Calculated properties

At the TASK level, a C vacancy near the interface of SiO2 on 4H-SiC(11-20) (distance to interface 2: 5.3 Å, within 4H-SiC, site coordination: 4 Si) (remark: one site in one model; a metastable level in HSE06; the same calculation in HSE06 missed its lab check) shows a 0/-1 trap level above the valence band edge of 4H-SiC of 2.61 eV and a -1/-2 trap level above the valence band edge of 4H-SiC of 2.35 eV.